{"compound": "ScInN₂", "space_group": "P-3m1", "method": "revTPSS", "remark": "doubtful: it includes the strain energy of another functional's geometry", "E_form [eV/atom]": -0.89}
{"compound": "Sr₂PtSO₆", "space_group": "I4/m", "method": "DFT-PBEsol", "harmonic mean of the directional hole effective masses [m0]": 1.739}
{"compound": "K₂AgAlCl₆", "space_group": "Fm-3m", "method": "DFT-HSE06", "calculated VBM–CBM gap [eV]": 3.70}
{"compound": "hcp Zn", "space_group": "P63/mmc", "measured": "bulk modulus 72 GPa (293 K)", "method": "DFT-PBEsol", "K0 [GPa]": 79}
{"compound": "Hf₃Ti₂MoN₆", "space_group": "Pm", "method": "DFT-r2SCAN", "shortest N–X distance (X in the first shell) [angstrom]": 2.016, "largest N–ligand distance in the first coordination shell [angstrom]": 2.327}
{"compound": "Sc₄AlN₅", "space_group": "R-3m", "method": "DFT-PBEsol", "remark": "doubtful: the gap is so narrow that the bands may be crossed or inverted", "calculated VBM–CBM gap [eV]": 0.10}
{"compound": "W2Se3Te", "space_group": "P-3m1", "method": "rVV10", "lattice parameter along the a axis [angstrom]": 3.411, "lattice parameter c [angstrom]": 26.95, "theoretical density [g cm⁻³]": 8.956, "mean nearest-neighbour (NN) spacing [angstrom]": 2.610, "shortest Se–X distance (X in the first shell) [angstrom]": 2.578, "largest Se–ligand distance in the first coordination shell [angstrom]": 2.586}
{"compound": "Nb4AsP3", "space_group": "Pmm2", "method": "PET-OMat-S (machine-learned potential)", "lowest ω_opt(Γ) (< 0 if imaginary) [cm^-1]": 81.88}